HISS run on O-vacancy defect in low-density a-InGaZnO₄ (4.75 g cm⁻³), Δμ = 0 relative to ½O₂, EF = CBM, sample 6 with 168 atoms (remark: a learned potential made the glass; not checked against measurements) finished: defect formation energy at the lowest-energy site, q = +2 = 3.72 eV, defect formation energy at the lowest-energy site, q = 0 = 2.78 eV